Calculated properties

formula	system	method	remark	net growth per cycle (GPC) of Sc at 100 °C [atoms/nm²]	net growth per cycle (GPC) of Sc at 200 °C [atoms/nm²]	net growth per cycle (GPC) of Sc at 300 °C [atoms/nm²]	net growth per cycle (GPC) of Sc at 400 °C [atoms/nm²]
thermal ALD of ScSi on Sc/Si-terminated ScSi(010) (axes c < a < b) from Sc(MeCp)3, then SiH3CH3	doses: 10 Pa for 2 s then 100 Pa for 10 s, with 5 s purges	a mean-field microkinetic model on optB88-vdW//rev-vdW-DF2 (worse than guessing on published processes)	this model missed its lab check; the model has no silicide that is richer in Si; growth from the precursor alone may be false; the precursor already loosens a ligand as it lands; the model has no sink for the precursor's carbon, so any that stays limits growth; no growth of ScSi, with solid SiC favoured; that may be false, as this functional puts deposition too far uphill	0.00	0.00	0.00	0.00